DFT results

Q: What does HSE06+SOC give for conduction-band electrons in BaCa2MgSi2O8 [P-3, trigonal]?
A: The thermopower at room temperature for a doping level of 1e+18 cm⁻³ is -379 μV K⁻¹, the thermopower at room temperature for a doping level of 1e+19 cm⁻³ is -191 μV K⁻¹ and the thermopower at room temperature for a doping level of 1e+20 cm⁻³ is -59 μV K⁻¹.

Task: estimate the r2SCAN+SOC result for conduction-band electrons in cesium strontium vanadium oxide Cs2SrV4O12 [P4/mmm, tetragonal].
Answer: thermopower at room temperature for a doping level of 1e+18 cm⁻³ -608 μV K⁻¹, thermopower at room temperature for a doping level of 1e+19 cm⁻³ -411 μV K⁻¹, thermopower at room temperature for a doping level of 1e+20 cm⁻³ -225 μV K⁻¹ and thermopower at room temperature for a doping level of 1e+21 cm⁻³ -91 μV K⁻¹